Calculated properties

crystal	space group	theory	result
MnCr2GeS6	R3	r²SCAN	hole mass (in the ab plane) 2.2 m_e; hole mass (along c) 0.83 m_e
RbBaAs₃	C2/m, #12	r2SCAN+rVV10	hole mass (at 19° from a) 1.4 m_e; hole mass (at 19° from the normal to the ab plane) 3.4 m_e; hole mass (along b) 4.7 m_e
KInMo2O8	Pnma	r²SCAN	hole mass (along a) 4.0 m_e; hole mass (along c) 6.0 m_e; hole mass (along b) 8.5 m_e
RhOF	Pmmn, #59	r2SCAN+rVV10	hole mass (along b) 0.16 m_e; hole mass (along a) 2.6 m_e; hole mass (along c) 3.8 m_e
C10H20CaN2O8S2	P-1	r2SCAN+rVV10	hole mass (at 17° from c) 14 m_e
MnPaNpO6	C2/c	r2SCAN+U	hole mass (at 19° from c) 16 m_e; hole mass (along b) 19 m_e; hole mass (at 19° from the normal to the bc plane) 22 m_e
kremersite ((NH₄)₂FeCl₅·H₂O)	-	r2SCAN+U+rVV10	hole mass (along c) 0.73 m_e
Tl2InCl3	Cmcm	r2SCAN+rVV10	hole mass (along b) 1.1 m_e; hole mass (along c) 1.3 m_e; hole mass (along a) 2.6 m_e
MnSO₃	R3̄, #148	r2SCAN+U	hole mass (in the ab plane) 4.6 m_e; hole mass (along c) 5.2 m_e
CaPaNb₂O₈	I4̄, #82	r²SCAN	hole mass (in the ab plane) 19 m_e
Rb₂TbBiSe₄	P2/m, #10	r2SCAN+rVV10	hole mass (along a) 0.36 m_e; hole mass (along b) 2.1 m_e; hole mass (normal to the ab plane) 5.2 m_e
BiBO₃	R3̄c, #167	r²SCAN	hole mass (in the ab plane) 1.0 m_e; hole mass (along c) 0.53 m_e
Y₂ScInS₆	R3, #146	r²SCAN	hole mass (in the ab plane) 2.2 m_e; hole mass (along c) 0.78 m_e
RuSbS	P2₁/c, #14	r²SCAN	hole mass (along b) 0.71 m_e; hole mass (at 9° from a) 0.80 m_e; hole mass (at 9° from the normal to the ab plane) 1.5 m_e
RbBiH₂F₈	P1̄, #2	r2SCAN+rVV10	hole mass (along [110]) 1.9 m_e; hole mass (along [1−10]) 33 m_e
ordered Na₁.₅Li₀.₅PtO₃	C2/m, #12	r²SCAN	hole mass (along a) 1.7 m_e; hole mass (along b) 1.8 m_e; hole mass (normal to the ab plane) 6.9 m_e